Simulation summary

With HSE06@PBE, we obtain for a (10-10)-oriented MgS surface in #186 (3.5 Å film) a calculated minimum direct energy gap of 2.078 eV.
Calculations on a (0 1 0)-oriented InGa2P2As surface in #44 (18.0 Å film) with DFT (PBE) yield a calculated minimum direct energy gap of 0.980 eV.